Computed values

Compound, Space group, Case, Functional, Remark, Formation enthalpy [eV]
MgGe2I6, "P-1, No. 2", "neutral Mg_i, supercell size: 36 atoms, reference: pure elements", PET-OMat-S (machine-learned potential), doubtful: it includes the strain energy of another functional's geometry, 0.60
Al4Cu3Pt2, "P2/m, No. 10", "neutral B_i, supercell size: 36 atoms, reference: pure elements", MACE-MPA-0 (machine-learned potential), -, 0.78
Fe9W2Hf, "R-3m, No. 166", "neutral V_Fe (6-fold site), supercell size: 36 atoms, reference: pure elements", PBEsol, -, 1.75
Ru5Pt7, Cm, "neutral C interstitial, 36-atom cell, Pt-rich", HSE06, doubtful: it includes the strain energy of another functional's geometry, 1.38